Calculated properties

Within the Wannier-Mott model (on r2SCAN's masses and permittivity), Be2TeSe (I-42d) (remark: by the Wannier-Mott model) is found to have a calculated exciton binding energy E_b accounted for in the optical band gap of 0.06 eV. sodium hydrogen cyanamide (Pbcm, No. 57) was studied in r2SCAN+rVV10, where its total magnetic moment per atom equals 0.00 μB/atom. AlAcO₃ (Pm3̄m, No. 221) was studied in r2SCAN+rVV10, where its CB to CB+1 separation ΔE at the CBM k-point equals 0.00 eV, its smallest energy separation to the next band among states near the valence band maximum equals 0.00 eV, its smallest principal effective mass of holes equals 1.45 m_0, its m_h* along the heaviest direction equals 1.45 m_0, its absolute VBM offset between spin channels equals 0.00 eV and its energy separation to the next band at the valence band maximum equals 0.00 eV. Within DFT (r2SCAN), InNi₂Ti₂ (P4₂/mnm, No. 136) is found to have a crystallographic density D_x of 7.40 g/cc, a decomposition energy (negative if stable) of -68 meV per atom, a cohesive energy (E_coh) of 4.66 eV/atom and a DOS at the Fermi level of 0.63 per eV per atom. Within r2SCANh, SnCu₆Y₁₈Si₅S₄₂ (R3, No. 146) is found to have a calculated energy band gap of 2.78 eV. Cd(C₄H₄N₂)(SCN)₂ (P2₁/m, No. 11) was studied in r2SCAN+D4, where its total magnetic moment per atom equals 0.00 μB/atom. Within r2SCAN+rVV10, Be₂Ge₂AsP₃ (C2, No. 5) is found to have a B_0 of 89 GPa. TiHf₃C₄ (100) (Pm3̄m, No. 221) was studied in DFT (r2SCAN), where its r2SCAN molecular adsorption energy of CH₄ equals -0.14 eV. Within r2SCAN+rVV10, SnCs₂P₂ (Ibam, No. 72) is found to have a total magnetic moment per atom of 0.00 μB/atom. scandium pyrogermanate (001) (P2₁/c, No. 14) was studied in DFT (r2SCAN), where its ionization energy equals 8.21 eV. Within DFT (r2SCAN), Cd₄OF₆ (P4₂/nmc, No. 137) is found to have a B_0 of 106 GPa. Within DFT (r2SCAN), TiYSbO₆ (P312, No. 149) is found to have a cell volume per atom of 12.5 Å³/atom. Within revTPSS, GaPdNb₆ (Pm3̄, No. 200) is found to have a crystallographic density D_x of 8.98 g/cc and a DOS at the Fermi level of 1.79 per eV per atom. ZnHfN2 (P3m1) (pair: Hf Zn) was studied in a learned potential, where its lowest two-atom swap energy from a machine-learned potential (MLIP-relaxed cells, no DFT relaxation) equals 1.50 eV and its E(lowest other ordering) − E(crystal) from an ML potential (ML-relaxed cells without DFT relaxation, smallest cells only unless clearly negative in another) equals 134 meV per atom. Within DFT (r2SCAN), TiMoC2 (R-3m) is found to have an enthalpy of formation of -0.52 eV/atom. Within DFT (r2SCAN), TiIn₈Si₇O₂₈ (010) (Cm, No. 8) is found to have a surface energy γ of 1.36 J m-2.